DFT results

DFT (LDA) gives ZrCoGa intermetallic (space group P-62m) a density of states within about 0.4 eV of the Fermi level of 0.709 states/eV per atom. SCAN+rVV10 gives S-site Sn in tetragonal platinum(II) sulfide (substituted fraction x = 1/16) (remark: doubtful: the moment doesn't fit the electron count, so bands are partly filled on this k-mesh) a net spin moment of the cell of 1.525 μB and a largest spin moment on one atom of 0.188 μB. DFT-PBEsol gives Pd2Ag7 intermetallic (space group P-62m) a volume of 16.3 Å³ per atom. DFT-PBEsol predicts that the neutral Ni vacancy (site 1 of 4) in scandium nickel phosphide (Sc3Ni7P4) (space group C2/m) (28-atom simulation cell) has a density of states within about 0.4 eV of the Fermi level of 0.605 states/eV per atom. hybrid DFT (HSE06) predicts that Zn5TeS2Se2 (space group P1) has a calculated band gap of 2.69 eV. hybrid DFT (HSE06) gives a (0001) film of Ge3N4 (about 8 Å thick, with Sb for the outermost N) an electron affinity of 4.31 eV. MACE-MPA-0 (machine-learned potential) gives the (11-20) facet of MgCd3S2Se2 (space group R3m) (10.5 Å thick film) a surface energy of 0.31 J/m². DFT-PBEsol gives Ba3Pt7Ga2 intermetallic (space group C2/m) (remark: doubtful: it relaxed to a cell whose proportions differ from the given one's by over 8%) a volume of 19.8 Å³ per atom. r2SCAN+rVV10 predicts that the (010) facet of Ni3AgSn2Bi intermetallic (space group Cm) (10.4 Å thick film) has a work function of 4.53 eV. r2SCAN+rVV10 predicts that the (111) facet of nickel zinc carbide (Ni6Zn2C) (space group Fm-3m) (4.2 Å thick film) has a density of states within about 0.2 eV of the Fermi level of 0.786 states/eV per atom. DFT (r2SCAN) predicts that the (110) facet of ScRuIn intermetallic (space group I4mm) (9.5 Å thick film) has a surface energy of 1.56 J/m². DFT-PBEsol gives scandium zirconium sulfide (ScZr3S) (space group Pm-3m) a Poisson's ratio (Hill average) of 0.275, a longitudinal speed of sound in a polycrystal of 6.013 km/s, a transverse speed of sound in a polycrystal of 3.350 km/s and an elastic Debye temperature of 393.5 K.